* CsRbLu2O4 (P-6m2): PBEsol static dielectric constant ε_0 16.6
* SnGe2SiTe8 (P-4): MACE-MPA-0 (machine-learned potential) (remark: without LO-TO splitting) top zone-centre optical mode 322 1/cm